First-principles data

Compound  System  Theory  Remark  Result
amorphous InGaZnO4 (cooled at 3 K/ps)  In atom (bonded to 6 O; 3.60 Å from the defect) at an O vacancy (charge 0; the missing O was bonded to 1 In, 1 Ga and 2 Zn; nearest metals Ga at 1.6 Å, Zn at 1.9 Å, Zn at 2.5 Å, In at 2.5 Å and Ga at 3.5 Å)  r2SCAN  such values missed their lab check, which had only other elements; a learned potential made the glass  C_Q(¹¹⁵In) -133 MHz; asymmetry parameter of the nuclear quadrupole interaction 0.73
a-In-Zn-O (cation ratio In:Zn = 2:1)  In atom (with a share of the trapped electrons; neighbours O at 2.14, 2.23, 2.23, 2.26 and 2.48 Å; nearest metal Zn at 3.07 Å; 3.73 Å from the defect) at interstitial H (charge -1; as a hydroxyl; nearest metals Zn at 2.6 Å, In at 2.7 Å, In at 2.8 Å, Zn at 2.9 Å and In at 3.1 Å)  LAK on r2SCAN geometries  such values missed their lab check, which had only other elements; a learned potential made the glass; it may ionize in a larger cell; metals trap two of the electrons, and in HSE06 such forms are almost never as stable as charge +1  C_Q(¹¹⁵In) -92 MHz; asymmetry parameter of the nuclear quadrupole interaction 0.45
a-InGaZnO (In:Ga:Zn = 5:1:3)  In atom (bonded to 5 O; to 6 O without the defect; 3.77 Å from the defect) at interstitial H (charge -1; as a hydroxyl; nearest metals Ga at 2.4 Å, Ga at 2.6 Å, Zn at 2.6 Å, In at 2.7 Å and In at 2.8 Å)  r2SCAN  such values missed their lab check, which had only other elements; a learned potential made the glass; it may ionize in a larger cell; metals trap two of the electrons, and in HSE06 such forms are almost never as stable as charge +1; includes a lasting rearrangement of the glass; the sign means little, as η is near 1  C_Q(¹¹⁵In) -179 MHz; asymmetry parameter of the nuclear quadrupole interaction 0.98
a-In-Zn-O (cation ratio In:Zn = 5:1)  In atom (bonded to 5 O; 2.43 Å from the defect) at an O vacancy holding one H (charge -1; as H on metal; the missing O was bonded to 3 In; nearest metals In at 1.9 Å, In at 2.0 Å, In at 2.4 Å, In at 2.7 Å and Zn at 4.0 Å)  HSE06 on r2SCAN geometries  such values missed their lab check, which had only other elements; a learned potential made the glass; the structure isn't a minimum in HSE06; it may ionize in a larger cell; metals trap two of the electrons, and in HSE06 such forms are almost never as stable as charge +1  C_Q(¹¹⁵In) 272 MHz
amorphous In-Ga-Zn oxide (In:Ga:Zn = 3:1:1)  In atom (bonded to 6 O at 2.05 to 2.62 Å), defect-free, quenched sample 1  r2SCAN with semicore states  such values missed their lab check, which had only other elements; a learned potential made the glass  C_Q(¹¹⁵In) 233 MHz
a-InGaZnO (In:Ga:Zn = 3:1:2)  In atom (bonded to 5 O; 3.83 Å from the defect) at interstitial H (charge +1; as a hydroxyl; nearest metals Zn at 2.5 Å, In at 2.5 Å, Zn at 2.7 Å, In at 2.8 Å and Ga at 3.5 Å)  HSE06 on r2SCAN geometries  such values missed their lab check, which had only other elements; a learned potential made the glass; includes a lasting rearrangement of the glass  C_Q(¹¹⁵In) -161 MHz
amorphous In-Zn oxide (In:Zn = 1:2)  In atom (bonded to 4 O and 1 H; to 5 O without the defect; 1.89 Å from the defect) at an O vacancy holding two H (charge +2; as one H on metal and a hydroxyl; the missing O was bonded to 2 In and 2 Zn; nearest metals Zn at 1.9 Å, In at 2.0 Å, In at 2.3 Å, Zn at 3.0 Å and Zn at 3.5 Å)  LAK on r2SCAN geometries  such values missed their lab check, which had only other elements; a learned potential made the glass  C_Q(¹¹⁵In) -211 MHz
amorphous In-Ga oxide (In:Ga = 3:1)  In atom (bonded to 6 O at 2.06 to 2.28 Å), defect-free, quenched sample 2  HSE06 on r2SCAN geometries  such values missed their lab check, which had only other elements; a learned potential made the glass; the sign means little, as η is near 1  C_Q(¹¹⁵In) -234 MHz
a-InGaZnO (In:Ga:Zn = 2:1:1)  In atom (bonded to 5 O and 1 H; to 6 O without the defect; 2.19 Å from the defect) at an O vacancy holding one H (charge +1; as H on metal; the missing O was bonded to 4 In; nearest metals In at 2.0 Å, In at 2.3 Å, In at 2.5 Å, In at 2.7 Å and In at 3.6 Å)  HSE06 on r2SCAN geometries  such values missed their lab check, which had only other elements; a learned potential made the glass  C_Q(¹¹⁵In) 301 MHz
a-InGaZnO (In:Ga:Zn = 2:1:3)  In atom (bonded to 5 O and 1 H; to 6 O without the defect; 2.28 Å from the defect) at an O vacancy holding one H (charge +1; as H on metal; the missing O was bonded to 2 In, 1 Ga and 1 Zn; nearest metals In at 2.1 Å, In at 2.3 Å, Ga at 2.3 Å, Zn at 3.0 Å and Zn at 3.4 Å)  HSE06 on r2SCAN geometries  such values missed their lab check, which had only other elements; a learned potential made the glass; the sign means little, as η is near 1  C_Q(¹¹⁵In) -281 MHz
amorphous In₂O₃ (a-In₂O₃)  In atom (bonded to 6 O at 2.09 to 2.54 Å), melt-quench model no. 2, without defects  r2SCAN  such values missed their lab check, which had only other elements; a learned potential made the glass  C_Q(¹¹⁵In) 188 MHz; asymmetry parameter of the nuclear quadrupole interaction 0.47
amorphous In-Ga-Zn oxide (In:Ga:Zn = 10:1:1)  In atom (bonded to 6 O; 3.15 Å from the defect) at interstitial H (charge -1; as H on metal; nearest metals In at 1.9 Å, In at 2.2 Å, In at 2.6 Å, In at 3.2 Å and In at 3.3 Å)  HSE06 on r2SCAN geometries  such values missed their lab check, which had only other elements; a learned potential made the glass; usually not the lowest form at this charge  C_Q(¹¹⁵In) 107 MHz